Calculated properties

| formula | symmetry | case | method | remark | result |
|---|---|---|---|---|---|
| Ba-Sn compound BaSn3 | P63/mmc, hexagonal | (0001)-oriented surface, film 10.8 angstroms in thickness | r2SCAN | doubtful | electronic density of states near the Fermi level (within about 0.2 eV) 0.288 states/eV per atom |
| YHf4Ru5 | P4/mmm | (110) surface, 9.1 Å film | PBEsol | - | electronic density of states near the Fermi level (within about 0.2 eV) 0.773 states/eV per atom |
| La-Pd compound La3Pd | - | thin (100)-oriented layer, ≈7-Å-thick layer | vdW-DF-cx | - | electronic density of states near the Fermi level (within about 0.2 eV) 1.286 states/eV per atom |
| Br2Cl4Cs2V | I4/mmm, tetragonal | - | r2SCAN | - | electronic density of states near the Fermi level (within about 0.2 eV) 0.563 states/eV per atom; spin polarisation near the Fermi level 100 %; maximum local spin moment 1.079 μ_B |
| Ba6PN2 | C2/m | (010) surface, 8.2 Å film | r2SCAN+D3(BJ) | - | electronic density of states near the Fermi level (within about 0.2 eV) 0.367 states/eV per atom |
| Ce-Al compound CeAl | - | thin (110)-oriented layer, approx. thickness 9 Å, Y instead of the outermost Ce | PBEsol | - | electronic density of states near the Fermi level (within about 0.2 eV) 2.212 states/eV per atom; spin polarisation near the Fermi level 42.11 %; maximum local spin moment 0.768 μ_B |
| MoS2TaTe2 | Pm, monoclinic | 2D sheet, 3 monolayers | HSE03 | - | electronic density of states near the Fermi level (within about 0.2 eV) 0.448 states/eV per atom |
| Rh-Ni compound Rh8Ni | I4/mmm, tetragonal | (001)-oriented surface, film 3.8 angstroms in thickness | r2SCAN | - | electronic density of states near the Fermi level (within about 0.2 eV) 2.183 states/eV per atom |